Simulation summary

silver phosphate (Ag3PO4) (space group #121) / r2SCAN meta-GGA / me* 0.39 m_0